First-principles data

When Bi2Cd (I4/mmm) is calculated with DFT-LDA, the electronic density of states near the Fermi level (within about 0.2 eV) is 0.573 states/eV per atom.